When NaLiBa2H6 (P4/mmm) is calculated with r²SCAN, the calculated energy gap is 2.73 eV.

When anatase HfO$_2$ is calculated with HSE06, the calculated energy gap is 6.13 eV. In the lab, HfO2 (phase not stated) shows a band gap of 5.6 eV.

We ran r²SCAN+rVV10 on Rb$_2$TaCl$_4$F$_2$ (C2/m) and found that its calculated energy gap is 1.43 eV.

When RbTiSe$_2$ (R$\bar{3}$m) is calculated with r²SCAN, the calculated energy gap is 0.00 eV.

When 1T-Sc$_2$CCl$_2$ is calculated with HSE06, the calculated energy gap is 1.67 eV.

We ran HSE06 on LiBePO4 (I-4) and found that its calculated energy gap is 8.60 eV.

When MnCrS2 (Pmc21) is calculated with HSE06, the calculated energy gap is 0.00 eV.

We ran r²SCAN on MoN (R3m) (spin-unpolarized) and found that its calculated energy gap is 0.00 eV. In experiments on MoN (hexagonal, ordered, P63mc), the band gap is 0 eV (a metal, no gap).